With GFN1-xTB (tight binding), we obtain for Ga3AlO6 (space group No. 8) (-0.5% biaxial strain in the (001) plane) a total energy per atom referenced to zero strain of 0.439 meV per atom and an average of the two in-plane principal stresses (tension taken as positive) of -1.296 GPa.
With PBEsol, we obtain for Hf2ZrSiO8 (space group No. 119) (-1.5% biaxial strain in the (001) plane) (remark: doubtful) a first-shell O bond distance (max.) of 2.029 Å.
Calculations on Sn2GeSi (space group No. 160) (+3.6% biaxial strain in the (0001) plane) with PBE yield a lattice parameter along the a axis of 4.502 Å, a unit-cell parameter c of 20.91 Å, a calculated density of 4.590 g/cm^3, a mean nearest-neighbour (NN) spacing of 2.671 Å, a shortest bond length from Sn to its first coordination sphere of 2.642 Å and a first-shell Sn bond distance (max.) of 2.732 Å.
Calculations on LiNa2CuSe2 (space group No. 187) with PET-OMAD-S (machine-learned potential) yield an arithmetic mean of the Voigt and Reuss shear moduli of 20.91 GPa, a Hill-averaged Young's modulus of 52.11 GPa, a stiffness matrix element C11 of 97.63 GPa, a stiffness matrix element C12 of 38.52 GPa, a stiffness matrix element C13 of 16.59 GPa and a stiffness matrix element C33 of 30.27 GPa.
Calculations on NaTl-type LiCd (space group Fd-3m) with PET-OMat-S (machine-learned potential) (remark: without LO-TO splitting) yield an ω_max(Γ) of 305 1/cm.
With PBEsol, we obtain for WVN2 (space group No. 25) (on the lattice of NbVN2) a D(E) averaged from about 0.2 eV below to about 0.2 eV above EF of 0.495 states/eV per atom and a ⟨vF⟩ of 3.840 10⁵ m/s.
With rev-vdW-DF2, we obtain for Mg3GeO4 (space group No. 8) (at 9 GPa) a first-shell Mg bond distance (max.) of 2.193 Å and a volume change of -7.484 %.
Calculations on Sn3Si5 (space group No. 215) (at 2 GPa) with PBE+D3(BJ) yield a reciprocal of the direction-averaged inverse hole effective mass of 0.179 mₑ.